Compound & Space group & Method & Mixing enthalpy with respect to P31m Mg$_{3}$Si$_{2}$GeP$_{6}$ and P31m Zn$_{3}$Si$_{2}$GeP$_{6}$ [meV atom⁻¹] \\
\hline
GeMgP$_{6}$Si$_{2}$Zn$_{2}$ & Cm & r2SCAN & 5.068 \\